First-principles data

Crystal  Space group  Case  Method  Remark  Classical hole-capture energy barrier from the crossing of the configuration-coordinate curves, initial charge 0 [eV]  Marcus barrier for valence-band hole capture by the 0 charge state [eV]
anatase TiO2  I41/amd  Bi on Ti's site, net spin 0 μB at charge +1 and 1 μB at charge 0  HSE  one charge is never the lowest (negative U); the host also self-traps holes; such barriers missed their lab check, and real ones can be far lower  1.00  0.90